Calculated properties

| compound | space group | system | functional | remark | result | lab value |
|---|---|---|---|---|---|---|
| SrMgZrPt2 | No. 119 | - | LDA | - | density of states within about 0.2 eV of the Fermi level 0.794 states/eV per atom | - |
| HfTiAuCu | P4mm | - | PET-OMat-S (machine-learned potential) | - | shear modulus (Hill average) 69.22 GPa; Young's modulus (Hill average) 177.0 GPa; elastic constant C11 192.5 GPa; elastic constant C12 106.2 GPa; elastic constant C13 95.98 GPa; elastic constant C33 216.7 GPa | - |
| Au2Ag3 | No. 166 | constrained to the Ni2Ag3 lattice | r²SCAN | without LO-TO splitting | highest zone-center phonon 248 cm-1 | - |
| Ca2Ge4AsP3 | Pm | +6.75% shear strain between [010] and [001] | r2SCAN+rVV10+SOC | - | density of states within about 0.2 eV of the Fermi level 0.068 states/eV per atom; energy relative to the unstrained cell 20.45 meV/atom; shear stress 4.651 GPa | - |
| RbLiSnCl6 | P312 | - | r²SCAN | - | lattice constant a 6.528 Å; lattice constant c 7.352 Å; density 2.594 g/cm³; mean distance to the nearest neighbour 2.560 Å; shortest distance from Sn to its first shell of neighbours 2.454 Å; longest distance from Sn to its first shell of neighbours 2.454 Å | - |
| Ti3S2Se4 | No. 156 | biaxial ε_∥ = +0.5%, (0001) plane | optB88-vdW | - | density of states within about 0.2 eV of the Fermi level 0.250 states/eV per atom; energy relative to the unstrained cell 0.445 meV/atom; mean in-plane stress, positive in tension 0.683 GPa | - |
| L10 MnPd | - | +1% uniaxial strain parallel to [001] | HSE | - | magnetic moment 0.00 μB/atom | - |
| MgZnHgO3 | No. 10 | -1% uniaxial strain parallel to [001] | rMS-RPBEl | - | calculated band gap 1.06 eV | - |
| ordered ZnS0.4Te0.6 | No. 119 | - | Stillinger-Weber (force field) | - | elastic constant C44 22.86 GPa; Poisson's ratio (Hill average) 0.352; longitudinal speed of sound in a polycrystal 4.636 km/s; transverse speed of sound in a polycrystal 2.218 km/s; elastic Debye temperature 254.5 K | - |
| chalcopyrite CuBSe2 | I-42d | -4.5% biaxial strain in the (100) plane, other dimensions held | GGA-PBEsol | - | lowest optical phonon at the zone centre (negative if imaginary) 55.22 cm⁻¹ | - |
| Cd2YSbO6 | No. 146 | constrained to the Cd2YBiO6 lattice | HSE | - | calculated smallest direct gap 3.172 eV | - |
| WCuNi2 | No. 119 | constrained to the WPtNi2 lattice | EAM (force field) | - | lowest optical phonon at the zone centre (negative if imaginary) 113.9 cm⁻¹ | - |
| ferroelectric lithium metaniobate | - | (0001) in-plane biaxial strain of +2%, no out-of-plane cell relaxation | r²SCAN | - | static dielectric constant 36.5 | unstrained LiNbO3 (R3c): static permittivity 28 (single crystal, 298 K, component along modulating field) |
| NiCuZnAl | P4mm | - | GGA-PBEsol | - | resistivity at 300 K 6.2 μΩ cm | - |
| Sc2Ni2Ga | No. 71 | - | vdW-DF2 | - | volume 17.0 Å³/atom | - |
| Ta2W3C5 | Amm2 | - | vdW-DF3-opt1 | - | density of states within about 0.2 eV of the Fermi level 0.521 states/eV per atom | - |
| LaAgZnIn | No. 216 | - | GGA-PBEsol | - | elastic constant C44 29.25 GPa; Poisson's ratio (Hill average) 0.332; longitudinal speed of sound in a polycrystal 3.658 km/s; transverse speed of sound in a polycrystal 1.834 km/s; elastic Debye temperature 219.2 K | - |
| Pb3HfTi2O9 | No. 99 | - | GGA-PBEsol | - | lowest optical phonon at the zone centre (negative if imaginary) 30.27 cm⁻¹; mean electronic relative permittivity 6.849; long-wavelength refractive index (mean over directions) 2.617; birefringence (extraordinary less ordinary index) -0.093 | - |
| Ga3BNSb3 | No. 8 | - | HSE | - | calculated band gap 0.00 eV | - |
| ordered Ge0.5Si0.5C | No. 187 | +1% uniaxial strain parallel to [1-100] | TASK | - | calculated band gap 2.23 eV | - |
| HfZrMoGa | P4mm | - | SCAN | - | formation energy -0.42 eV/atom | - |
| Sn4SSeTe2 | R-3m | - | r²SCAN | - | formation energy -0.32 eV/atom | - |
| CaIn4Bi2 | No. 12 | - | GGA-PBEsol | - | lattice constant a 11.11 Å; lattice constant c 7.906 Å; density 7.969 g/cm³; mean distance to the nearest neighbour 3.227 Å; β of the conventional cell 102.7 °; mean distance from Bi to its 12 nearest neighbours 3.413 Å | - |
| Mg3Hf3Ir3In2Ga | Imm2 | - | r2SCAN+rVV10 | - | formation energy -0.55 eV/atom | - |